Sr2Pd6ZnSi in C2/m was studied in r²SCAN, where its Pd–Si nearest-neighbor distance equals 2.35 Å, its Pd–Zn nearest-neighbor distance equals 2.54 Å and its Sr–Pd nearest-neighbor distance equals 3.15 Å.

Within r²SCAN, InRh2NiB in P4/mmm, #123 is found to have a Ni–B nearest-neighbor distance of 1.94 Å, a Rh–B nearest-neighbor distance of 2.05 Å and a Rh–In nearest-neighbor distance of 2.83 Å.

Within r²SCAN, Al2La3Ge4 in C2/m, #12 is found to have a spectral position of the reflectivity minimum of 450 nm and a R at the reflectance dip of 42 %.

C8H2Cl5N in P21/m, #11 was studied in r²SCAN+rVV10, where its E(VB) − E(VB−1) equals 0.41 eV.

Within r²SCAN+rVV10, FrAsS3 in Immm, #71 is found to have a hole effective mass along a of 0.75 m_0, a c-axis hole effective mass of 3.4 m_0 and a hole eff. mass (b direction) of 8.8 m_0.

Within r²SCAN, Nb3Hf in Cmcm, #63 is found to have a volume per atom of 19.0 Å3/atom.

Within r²SCAN, Pt6Ni2Ge in C2/m, #12 is found to have a nickel site moment of 0.97 μ_B.

Pu2Cs2O7 in C2/m, #12 was studied in r²SCAN, where its magnetic moment equals 0.36 Bohr magnetons per atom.

Within r²SCAN+rVV10, Ba3P2S8 in P-3m1, #164 is found to have a density-of-states mass of conduction electrons of 0.50 m_0, an effective conduction band density of states (300 K) of 8.9e+18 cm^-3, a ΔE to next CB of 0.43 eV, a m_h* of 0.79 m_0, a m_dh* of 1.6 m_0 and a N_V (300 K) of 5.2e+19 cm^-3.

Within r²SCAN+rVV10, RbPbSnBr5 in C2/c is found to have a mean Rb Bader volume of 29.0 Å³, a mean Pb Bader volume of 25.8 Å³, a mean Sn Bader volume of 25.3 Å³ and a mean Br Bader volume of 40.8 Å³.

NH4B6PO10(OH)4·H2O in P-1, #2 was studied in r²SCAN+rVV10, where its conduction-band effective mass equals 0.60 m_0.

GaRhNiLaSb in P4/nmm, #129 was studied in r²SCAN, where its DOS at the Fermi level equals 0.54 per eV per atom.

Within r²SCAN+rVV10, Au2AgF12 in P-1, #2 is found to have an elastic shear modulus of 9.8 GPa, a Young's modulus of 26.0 GPa, a Poisson coefficient of 0.32, a crystallographic density D_x of 5.97 g cm⁻³, an inverse volume compressibility of 24.2 GPa and a universal elastic anisotropy index of 1.0.

Rh7Sc4P6 in Im-3m, #229 was studied in r²SCAN, where its ħω_p equals 2.89 eV, its √⟨v_F²⟩ equals 3.49 ×10⁵ m/s and its resistivity–mean free path product (ρλ) equals 21.1 ×10⁻¹⁶ Ω m².

Within r²SCAN+U+rVV10 shifted to the HSE06 gap, NiClF3 in P1, #1 is found to have a RI (long-wavelength limit) of 2.41, a high-frequency dielectric constant of 5.81, a refractive index n (λ = 589 nm) of 1.14, a static electronic birefringence of 1.313, a birefringence (λ = 589 nm) of 1.059 and a direct optical absorption onset E_onset at 1 μm⁻¹ of 1.07 eV.

Al2Sm2SrO7 in I4/mmm, #139 was studied in r²SCAN, where its mean Sr Bader volume equals 14.7 Å³, its mean Sm Bader volume equals 14.7 Å³, its mean Al Bader volume equals 3.1 Å³ and its mean O Bader volume equals 12.4 Å³.